Calculated properties

Formula & Space group & Theory & Remark & Formation energy [eV/atom] \\
\hline
Pt$_{3}$NiSe$_{8}$ & R$\bar{3}$m & DFT (LDA) & doubtful: it includes the strain energy of another functional's geometry & -0.26 \\
CrMn$_{2}$Cu & Fm$\bar{3}$m & PET-OMat-S (machine-learned potential) & - & 0.11 \\